Mn2Cu2N (space group No. 123)
functional: PET-OMat-S (machine-learned potential)
E_mix (ref. Cu4N and Mn4N, both Pm-3m): 189.7 meV/atom